Computed values

clean (0001) surface of ruthenium, C atom (in C14H17Ru; bonded to 3 C and Ru; C-C 1.43 to 1.50 Å, C-Ru 2.17 Å) of the adsorbed product of the step Ru(EtCp)2 → C14H17Ru* + H* (Ru(EtCp)2 dissociates at a C-H bond of an ethyl's CH3), coverage 0.99 per nm²
functional: r²SCAN ΔSCF on r²SCAN+rVV10 geometries
remark: its lab check passed, but had no case like this; the product may have lower forms; the hole is probably overscreened in this small cell; a charge-transfer final state, so the main line may lie higher
BE(C 1s) relative to the Fermi edge with single-line experimental calibration: 285.50 eV

Li4RhH5 (space group I4/mmm), r2SCAN structure
functional: HSE06 + Boltzmann transport with a constant mean free path
remark: not checked against measurements
transverse orbital magnetoresistance Δρ/ρ at Bλ = 100 T nm (averaged over three axes): 0.44 %
transverse orbital magnetoresistance Δρ/ρ at Bλ = 1000 T nm (averaged over three axes): 20 %
three-axis-averaged longitudinal orbital magnetoresistance at Bλ = 100 T·nm: 0.16 %
three-axis-averaged longitudinal orbital magnetoresistance at Bλ = 1000 T·nm: 4.7 %

lone Bi adatom on a suspended h-BN sheet, one layer thick, with a tetravacancy of one N and its three neighbours, its 6 edge atoms each saturated with one H, where it lands
functional: r²SCAN+rVV10
Bader charge of Bi: 0.05 e
Hirshfeld spin moment of Bi: 2.73 Bohr magnetons
total spin moment M_tot: 3 Bohr magnetons
nearest-neighbor Bi–H distance: 3.17 Å
nearest-neighbor Bi–B distance: 3.63 Å

Hdmap adsorbed on Ni/Si-terminated NiSi(111), Hdmap: 1-dimethylamino-2-propanol
functional: rev-vdW-DF2
minimum bond length from adsorbed-species nitrogen to surface silicon: 2.08 Å
adsorbate C–C bond length: 1.52 Å
C–O bond length in the adsorbate: 1.44 Å
longest carbon-nitrogen bond length in the adsorbate: 1.51 Å